Simulation summary

compound  symmetry  case  functional  change in total magnetic moment of the cell on adding one Mg atom [μ_B]
Ba₂Fe₆O₁₁  Pnnm, orthorhombic  interstitial Mg  r²SCAN  1.86